Q: What does r2SCAN give for VIrGe (F-43m)?
A: The shear modulus is 74 GPa and the Young's modulus is 198 GPa.

Q: What does r2SCAN give for orthorhombic MnAlB (Cmcm)?
A: The shear modulus is 106 GPa and the Young's modulus is 249 GPa.

Task: estimate the r2SCAN+U result for MgMnTi2O6 (R3).
Answer: shear modulus 83 GPa and Young's modulus 215 GPa

Q: What does r2SCAN give for Sc6Fe16Ga7Ge (Fm-3m)?
A: The shear modulus is 42 GPa and the Young's modulus is 113 GPa.

Q: What does r2SCAN+rVV10 give for trigonal disilicon tritelluride (P-31m)?
A: The shear modulus is 10 GPa and the Young's modulus is 24 GPa.

Q: What does r2SCAN give for cubic RhCu<sub>3</sub>Be<sub>4</sub> (Im-3m)?
A: The shear modulus is 76 GPa and the Young's modulus is 198 GPa.

Task: estimate the PBEsol result for Mg4Ta2WAu5 (P4/mmm).
Answer: shear modulus 51 GPa and Young's modulus 134 GPa

Q: What does r2SCAN give for Mg4ThS6 (Cmcm)?
A: The shear modulus is 46 GPa and the Young's modulus is 115 GPa.

Task: estimate the r2SCAN+U result for BaCr2O4 (Pmmn).
Answer: shear modulus 51 GPa and Young's modulus 135 GPa

Task: estimate the r2SCAN result for ZrO(O2) (P21/m).
Answer: shear modulus 43 GPa and Young's modulus 105 GPa

Task: estimate the r2SCAN+U result for tetragonal Cu<sub>2</sub>(NH<sub>3</sub>)<sub>4</sub>SO<sub>4</sub> (I-4).
Answer: shear modulus 7 GPa and Young's modulus 20 GPa

Task: estimate the r2SCAN result for Ta3C2N (R-3m).
Answer: shear modulus 211 GPa and Young's modulus 524 GPa